According to GGA-PBEsol, the (100) surface of Ge2Si (space group Imma) (4.0 Å film, hydrogen-capped) has an ionisation energy of 4.9 eV. At the GGA-PBEsol level, the (112̄0) hexagonal WSiC₂ surface (space group P6₃mc) (slab thickness = 6.2 Å) shows an E_surf of 2.1 J m⁻². At the GGA-PBE level, rhombohedral LaAgO₂ (space group R3̄m) shows a cell volume per atom of 20 Å³ per atom. According to GGA-PBE, neutral Li at an interstitial site (Liᵢ) in cubic ordered Sc₀.₇₅Al₀.₂₅N (space group Pm3̄m) (supercell of 32 atoms) has a largest atomic shift in the host crystal of 0.747 Å.